First-principles data

## baddeleyite-type HfO2, S_O defect, at the O site with 3 Hf neighbors (average distance 2.08 Å), spin moment 0 μB in the +2 charge state and 1 μB in the +1 charge state
HISS results
remark: it has rearranged away from the named sites; one charge is never the lowest (negative U); this method missed its lab check
transition level above valence band (+2/+1): 3.13 eV
transition level below conduction band (+2/+1): 3.44 eV

## interstitial Mo in a-SiN:H with 20 at.% H, mean over the most stable site of each cell
DFT (r2SCAN) results
remark: not checked against measurements; the glass is a bond-switching model
transition level above valence band (+1/0): 2.11 eV

## alpha-GeSe (Pnma, No. 62), Ru_i defect
r2SCAN+rVV10 with HSE06 band edges results
remark: a lower state may be missing; less sure for a partly filled d or f shell
transition level above valence band (+2/0): 0.53 eV
transition level below conduction band (+2/0): 0.83 eV

## CuAu-ordered GaAlAs2, Ag_Ga defect, ordered phase of the alloy
r2SCAN with HSE06 band edges results
remark: less sure for a partly filled d or f shell
transition level above valence band (0/-1): 0.33 eV
transition level below conduction band (0/-1): 1.52 eV
transition level above valence band (-1/-2): 0.89 eV
transition level below conduction band (-1/-2): 0.95 eV

## diamond (C), Mo_C defect
r2SCAN with HSE06 band edges results
remark: less sure for a partly filled d or f shell; a charge may not be stable; an unsure finite-size correction; the host's gap may be too narrow
transition level above valence band (+2/+1): 0.26 eV
transition level below conduction band (+2/+1): 5.04 eV

## vacancy of S beside a vacancy of S in the same plane in free-standing monolayer MoSSe (Janus 2H)
hybrid DFT (HSE06) results
remark: such values missed their lab check
transition level above valence band (-1/-2): 2.46 eV
transition level below conduction band (-1/-2): -0.35 eV
transition level relative to the vacuum level (-1/-2): -3.61 eV

## zinc blende InP, Au_In defect, N↑ − N↓ equivalent to 2 μB at q = 0 and 1 μB at q = -1
hybrid DFT (HSE06) results
remark: the spin is unsure
transition level above valence band (0/-1): 0.47 eV
transition level below conduction band (0/-1): 0.88 eV

## C_S in free-standing monolayer 2H-WS2 under 2% biaxial tensile strain
dielectric-dependent range-separated hybrid r2SCAN results
remark: such values missed their lab check
transition level above valence band (0/-1): 1.59 eV
transition level below conduction band (0/-1): 0.83 eV
transition level relative to the vacuum level (0/-1): -4.73 eV

## InSb-I, As_In defect
r2SCAN+rVV10 with HSE06 band edges results
remark: an unsure finite-size correction; a lower state may be missing; spin-orbit coupling matters here, and is left out; this method missed its lab check
transition level above valence band (+1/0): 0.34 eV
transition level below conduction band (+1/0): 0.02 eV

## cubic AlSb, N_i defect
hybrid DFT (HSE06) results
remark: a lower state may be missing; spin-orbit coupling matters here, and is left out; this method missed its lab check
transition level above valence band (0/-1): 0.74 eV
transition level below conduction band (0/-1): 1.01 eV
transition level above valence band (-1/-3): 1.06 eV
transition level below conduction band (-1/-3): 0.70 eV

## α-quartz SiO2 (P3221), Zn on Si's site, in its lowest form at each charge
DFT (r2SCAN) results
remark: not checked against measurements
transition level above valence band (-1/-2): 2.82 eV
pressure coefficient of the transition level's height above the valence band (-1/-2): -1 meV/GPa
pressure coefficient of the transition level's depth below the conduction band (-1/-2): 94 meV/GPa

## ZnInGaO4 (R3m, No. 160), Sb_Zn defect
r2SCAN with HSE06 band edges + a hydrogenic model with r2SCAN's band mass results
remark: the host's gap may be too narrow
transition level above valence band (+1/0): 3.00 eV
transition level below conduction band (+1/0): 0.03 eV

## alpha-Si3N4 (P31c), interstitial Cr
r2SCAN with HSE06 band edges results
remark: a lower state may be missing; less sure for a partly filled d or f shell; the host's gap may be too narrow
transition level above valence band (+2/+1): 2.08 eV
transition level below conduction band (+2/+1): 4.06 eV
transition level above valence band (+1/-1): 5.31 eV
transition level below conduction band (+1/-1): 0.83 eV

## YAl3N4 (Cm, No. 8), B_Y defect, ordered phase of the alloy
r2SCAN with HSE06 band edges results
remark: the host's gap may be too narrow
transition level above valence band (+2/0): 1.07 eV
transition level below conduction band (+2/0): 2.64 eV

## alpha-TeO2, Ge_Te defect
G0W0 from r2SCAN + r2SCAN relaxation energies results
remark: the host's gap may be too narrow; not converged with the cell's size; not checked against measurements
transition level above valence band (0/-2): 2.79 eV

## cubic In2O3, Re_In defect, 24d site, 6-fold O coordination, mean distance 2.19 Å
DD-RSH-CAM results
remark: a lower state may be missing; spin-orbit coupling matters here, and is left out; less sure for a partly filled d or f shell; the host's gap may be too wide
transition level above valence band (+4/+3): 1.22 eV
transition level below conduction band (+4/+3): 2.45 eV
transition level above valence band (+3/+2): 2.11 eV
transition level below conduction band (+3/+2): 1.56 eV

## beta-Ga2O3 (C2/m, No. 12), Sr_Ga defect, 4i site, CN = 6 (O), mean d = 2.00 Å
hybrid DFT (HSE06) results
remark: a lower state may be missing; the host's gap may be too narrow; not checked against measurements
transition level above valence band (0/-1): 0.90 eV
transition level below conduction band (0/-1): 3.32 eV

## monoclinic ZrO2, Ta_i defect
DD-RSH-CAM results
remark: a lower state may be missing; spin-orbit coupling matters here, and is left out; less sure for a partly filled d or f shell; this method missed its lab check
transition level above valence band (+4/+2): 3.95 eV
transition level below conduction band (+4/+2): 2.34 eV
transition level above valence band (+2/+1): 4.76 eV
transition level below conduction band (+2/+1): 1.53 eV

## wurtzite GaN, Ir_Ga defect, N↑ − N↓ equivalent to 2 μB at q = 0 and 3 μB at q = -1
DD-r2SCAN results
transition level above valence band (0/-1): 2.70 eV
transition level below conduction band (0/-1): 0.99 eV

## Si2N2O (Cmc21), Sn on Si's site, net spin 0 μB at charge 0 and 1 μB at charge -1
DD-r2SCAN results
remark: one charge is never the lowest (negative U)
transition level above valence band (0/-1): 6.02 eV
transition level below conduction band (0/-1): 2.02 eV

## 2H-WSe2, Cd_W defect
G0W0 from r2SCAN + r2SCAN+rVV10 relaxation energies results
remark: not converged with the cell's size; not checked against measurements
transition level above valence band (0/-1): 0.41 eV

## diamond cubic Si, Cu_Si defect, N↑ − N↓ equivalent to 1 μB at q = 0 and 0 μB at q = -1
hybrid DFT (HSE06) results
remark: the spin is unsure
transition level above valence band (0/-1): 0.46 eV
transition level below conduction band (0/-1): 0.68 eV
lab value: Si (Fd-3m): defect level above the valence band = 0.24 eV (for Cu, acceptor, atomic configuration uncertain, Hall effect or DLTS)

## HfZrO4 (P2_1, No. 4), Na_Hf defect, ordered phase of the alloy
hybrid DFT (HSE06) results
remark: the host's gap may be too narrow
transition level above valence band (0/-1): 1.09 eV
transition level below conduction band (0/-1): 4.66 eV
transition level above valence band (-1/-3): 1.54 eV
transition level below conduction band (-1/-3): 4.21 eV

## 4H-SiC, Fe_i defect, N↑ − N↓ equivalent to 1 μB at q = -1 and 0 μB at q = -2
DFT (r2SCAN) results
remark: this method missed its lab check
transition level above valence band (-1/-2): 2.30 eV
transition level below conduction band (-1/-2): 0.30 eV